DFT results

compound; system; functional; remark; smallest pseudocubic lattice constant [Å]; intermediate pseudocubic lattice constant [Å]; longest pseudocubic lattice parameter [Å]
Ba-doped polar orthorhombic ZrO2 (Pca2₁) with Ba on 6.25% of cation sites and charge-compensating vacancies on 3.12% of O sites; on a (111) polar-phase template at 0% epitaxial strain, in its own energetically favored orientation, one Zr30Ba2O62 quasirandom configuration; DFT (r2SCAN); not checked against measurements; 5.070; 5.159; 5.332
antipolar orthorhombic HfO2 (Pbca) with La substituting 6.25% of cation sites and 1.56% compensating O-site vacancies, dopants ordered plane by plane into adjacent cation planes perpendicular to the polar phase's b axis; unstrained Hf30La2O63 supercell; DFT (LDA); not checked against measurements; 4.980; 5.041; 5.203
Ti-substituted Pca2₁ Hf0.5Zr0.5O2, 12.5% of cation sites; on a (111) polar-phase template at +2% epitaxial strain, in its own energetically favored orientation, one Hf14Zr14Ti4O64 quasirandom configuration; DFT (LDA); not checked against measurements; 4.984; 5.017; 5.237
antipolar orthorhombic (Pbca) HfO2 with Y on 6.25% of the cation sites and compensating vacancies on 1.56% of the O sites; clamped to the polar phase's (111) plane at +2% biaxial strain, in its own lowest orientation, one quasi-random Hf30Y2O63 cell; DFT (r2SCAN); not checked against measurements; 5.101; 5.122; 5.277